Computed values

Crystal; System; Functional; Remark; Result
α-cristobalite SiO2(101) with a single-silanol density of 4.9 nm⁻²; "reaction O-SiH2(NEt2)* + NH3 → O-SiH(NH2)(NEt2)* + H2 (co-reactant's ligand exchange; following O-H* + SiH2(NEt2)2 → O-SiH2(NEt2)* + HNEt2; the grafted Si is bonded to one O of the surface), A_cell = 1.63 nm²"; HSE06-D3(BJ)//r2SCAN+rVV10; "r2SCAN+rVV10 missed its lab check on barriers; a higher saddle may lie on the way"; "energy barrier relative to the adsorbed reactants 1.42 eV; TS energy relative to isolated reactants 0.72 eV; reverse energy barrier from the product state before desorption 1.43 eV"
(100) germanium with a 2×1 dimer reconstruction and every dimer atom singly H-terminated; "etch step (*Ge)2GeF2 + HF(g) + NH3(g) → (*Ge)GeF3 + *GeH + NH3(g) (HF breaking the Ge-Ge back bond, with NH3 as the proton's relay; once the site has reacted with 1 HF), A_cell = 1.28 nm²"; HSE06-D3(BJ)//r2SCAN+rVV10; r2SCAN+rVV10 missed its lab check on barriers; "activation barrier relative to the adsorbed reactants 1.59 eV; TS energy relative to isolated reactants 0.50 eV; backward activation energy Ea,b (adsorbed products as reference) 0.74 eV"